{"formula": "wurtzite GaN", "sg": "P63mc", "case": "vacancy on the gallium sublattice complexed with a fluorine interstitial", "xc": "r2SCAN", "remark": "v_Ga–F_i can rearrange into a lower defect; F_i can rearrange into a lower defect", "pair binding energy (isolated defects minus complex) for V(Ga)^× + F(i)^• → (V(Ga)–F(i))^• [eV]": 3.06, "pair binding energy (isolated defects minus complex) for V(Ga)^× + F(i)′ → (V(Ga)–F(i))′ [eV]": 1.69, "pair binding energy (isolated defects minus complex) for V(Ga)′ + F(i)′ → (V(Ga)–F(i))′′ [eV]": 1.12}
{"formula": "orthorhombic La2SnO5", "sg": "Pnma", "case": "(101)-oriented surface, outermost layer SnO2, subsurface LaO2, from the bulk band edges", "xc": "HSE06", "electron affinity χ [eV]": 2.09}
{"formula": "monoclinic LaTaO4", "sg": "P21/c", "case": "F on O's site, site 4e at 0.16 -0.01 0.14", "xc": "r2SCAN with HSE06 band edges", "remark": "further charges may be stable", "ZPL for capture of a valence-band hole (initial charge state 0) [eV]": 4.82}
{"formula": "rhombohedral V3Mo3Sb2", "sg": "R32", "case": "(11-20)-oriented surface, outermost layer 2 V, subsurface VMo", "xc": "r2SCAN", "E_vac − E_F [eV]": 3.72}
{"formula": "monoclinic SnPO3F", "sg": "P21/c", "case": "substitutional nitrogen on the oxygen site, crystallographic site 4e, x/a = 0.31, y/b = 0.19, z/c = 0.54", "xc": "r2SCAN+rVV10 with HSE06 band edges", "zero-phonon transition energy for electron capture by the q = 0 defect [eV]": 3.46, "relaxation energy for electron capture in charge state 0 [eV]": 1.38, "average vibrational quantum for electron capture by a centre of charge 0 [meV]": 61, "classical electron capture barrier ΔE_b (initial charge 0) [eV]": 0.79, "PL band maximum ħω_max for radiative capture of a CBM electron in charge state 0 [eV]": 2.09, "emission FWHM at room temperature for electron capture in charge state 0 [eV]": 0.75}
{"formula": "orthorhombic Te2SeO7", "sg": "Pmn21", "case": "substitutional manganese on the tellurium site", "xc": "HSE06", "trap level E_t − E_v (+/0) [eV]": 0.28, "donor ionization energy (+/0) [eV]": 4.27, "acceptor ionization energy (0/−) [eV]": 1.37, "trap depth E_c − E_t (0/−) [eV]": 3.18, "trap level E_t − E_v (−/2−) [eV]": 3.32, "trap depth E_c − E_t (−/2−) [eV]": 1.23}
{"formula": "Cu2SiSe2.25S0.75", "sg": "Cc", "case": "chemically disordered alloy", "xc": "r2SCAN", "E_form [eV per atom]": -0.40}
{"formula": "trigonal Pb5Sb2S8", "sg": "P-3m1", "xc": "HSE06", "calculated bandgap in the monolayer limit [eV]": 0.79}